DFT results

Calculations on Ru substituting for Ir in IrRh2Ni5 in I4/mmm (1 in 4) with r2SCAN yield a density of states within about 0.4 eV of the Fermi level of 1.212 states/eV per atom, a spin polarisation near the Fermi level of -38.30 %, a net spin moment of the cell of 23.84 μB and a largest spin moment on one atom of 0.946 μB.

Calculations on the H_i^{×} defect in ordered In0.25Ga0.75P0.5As0.5 in P-4m2 (relative to the pure elements, supercell of 32 atoms) with r2SCAN+SOC yield a formation energy of 1.84 eV.

Calculations on the Ca_Nb defect in rhombohedral LiNbO3 in R3c (1 out of 8) with PBEsol yield a substitution energy of 7.87 eV.

With r2SCAN, we obtain for the Ni_In^{×} defect in Ni8In2Bi in P4/mmm (44 atoms/cell) a density of states within about 0.4 eV of the Fermi level of 0.788 states/eV per atom, a spin polarisation near the Fermi level of -35.70 %, a net spin moment of the cell of 7.246 μB and a largest spin moment on one atom of 0.909 μB.

With PET-OMat-S (machine-learned potential), we obtain for K2HgTe2 in C2/m a formation energy of -0.75 eV/atom.

With r2SCAN+SOC, we obtain for the Va_Zr^{×} defect (site 2 of 3) in ordered Hf0.25Zr0.75Sb0.5As0.5 in P3m1 (32 atoms/cell) a density of states within about 0.4 eV of the Fermi level of 0.426 states/eV per atom.

With r2SCAN, we obtain for ordered SrCaSi0.25Ge0.75 in I4mm a hole mass (harmonic mean over directions) of 0.422 m_e, an energy of mixing from SrCaGe and SrCaSi in the P4/nmm structure of 0.016 meV/atom, a Poisson's ratio (Hill average) of 0.252, a longitudinal speed of sound in a polycrystal of 4.277 km/s, a transverse speed of sound in a polycrystal of 2.464 km/s and an elastic Debye temperature of 257.6 K.

With TM, we obtain for the Ga_Pt^{×} defect in Ba2Pt6GaGe in R-3m (30 atoms/cell) a density of states within about 0.4 eV of the Fermi level of 0.410 states/eV per atom.

With HSE06+D3(BJ), we obtain for the Va_S^{×} defect (site 3 of 4) in ZrTi2SnS8 in P2/m (24 atoms/cell) a theoretical gap between filled and empty levels of 0.000 eV.

With r2SCAN, we obtain for the (101) face of La5Cu4Zn in P4/mmm (film thickness 3.5 Å) a surface energy of 1.08 J/m2.

With r2SCAN+rVV10, we obtain for Mg4Rh3Cu in I4/mmm (remark: doubtful: it includes the strain energy of another functional's geometry) a formation energy of -0.39 eV/atom.

Calculations on the P_N defect (site 4 of 4) in Hf2Ti5N7 in R-3m (x_P = 4.76%) with r2SCAN+rVV10 yield a density of states within about 0.4 eV of the Fermi level of 0.386 states/eV per atom.

With r2SCAN, we obtain for Mo4GaGeC2 in P-6m2 a volume of 13.3 Å³/atom.

With PET-OMat-S (machine-learned potential), we obtain for the Va_N^{×} defect (next to 3 Hf and 3 Ti) in Hf6TiC5N2 in Cm (relative to the pure elements, supercell of 42 atoms) a formation energy of 2.69 eV.

Calculations on the (100) face of YScIn2N4 in I-4m2 (film thickness 7.1 Å) with PBEsol yield a theoretical smallest direct gap of 1.035 eV.

With r2SCAN, we obtain for W4MoC5 in P-6m2 a lattice constant a of 2.912 Å and a lattice constant c of 14.16 Å.

With r2SCAN, we obtain for the (10-10) face of Fe2Co3Ge in P-3m1 (film thickness 3.4 Å) a mean distance to the nearest neighbour of 2.339 Å, a distance between the film's outermost nuclei of 2.324 Å and a shortest distance between two atoms of 2.213 Å.

With PBEsol, we obtain for the Ni_Ag^{×} defect in Ni4AgAl5 in P4/mmm (relative to the pure elements, supercell of 40 atoms) a formation energy of -0.64 eV.

Calculations on the (10-10) face of MnHfSb2 in P-3m1 (film thickness 6.9 Å) with HSE06 yield a density of states within about 0.2 eV of the Fermi level of 0.356 states/eV per atom, a spin polarisation near the Fermi level of 9.68 % and a largest spin moment on one atom of 4.211 μB.

Calculations on PtCoRh4Al6 in Amm2 with GAM (remark: doubtful: it includes the strain energy of another functional's geometry) yield an energy of mixing from PtCo5Al6 and PtRh5Al6 in the Cmmm structure of 10.60 meV/atom.

Calculations on the (001) face of Ni2PtF8 in C2/m (film thickness 4.2 Å) with PBEsol+DMFT (remark: not the ground state) yield a theoretical band gap of 2.79 eV.

Calculations on the (110) face of Ag2CuAl4 in Imm2 (film thickness 11.3 Å) with r2SCAN+D3(BJ) yield a surface energy of 1.02 J/m2.

With r2SCAN, we obtain for B2AsP in Pmc21 an energy of mixing from BP and BAs in the P63mc structure of 8.456 meV/atom.

Calculations on SrCuCo2F8 in Cmmm with HSE06 yield a largest spin moment on one atom of 2.784 μB.

Calculations on the Va_Mg^{×} defect (site 2 of 3) in Mg5Au4Ge in P4/mmm (relative to the pure elements, supercell of 40 atoms) with BEEF-vdW (remark: doubtful: it includes the strain energy of another functional's geometry) yield a formation energy of 1.27 eV.

With HSE06, we obtain for the Te_P defect (6-fold site) in CsRbAuP in Amm2 (1 out of 8) a theoretical widest gap near the Fermi level of 1.193 eV and a theoretical gap between filled and empty levels of 0.000 eV.

Calculations on CdAl4Sb4S in R3m with WC (remark: doubtful: it includes the strain energy of another functional's geometry) yield a formation energy of -0.25 eV/atom.

Calculations on the Va_In^{×} defect in Nb2In in I4/mmm (27-atom simulation cell, Nb-rich chemical potentials) with PBEsol yield a formation energy of 3.29 eV.

Calculations on the (100) surface of Zr2PtSi2Ge in Pmn21 (4.0 Å film) with HSE06 yield a density of states within about 0.2 eV of the Fermi level of 0.446 states/eV per atom.

With PBEsol, we obtain for a neutral Ba vacancy in LiBa4Ta3O12 in Im-3m (40-atom cell) a net spin moment of the cell of 2 μB and a largest spin moment on one atom of 0.162 μB.

Calculations on the (010) face of Ag2GeTe3 in Cmc21 (film thickness 11.4 Å) with PBEsol+D3(BJ) yield an ionization potential of 4.97 eV.

Calculations on the (11-20) face of CrNbCN in R3m (film thickness 6.1 Å) with HSE12s (remark: doubtful: the run may have ended in a false, metastable or unconverged electronic or spin state) yield a work function of 3.71 eV.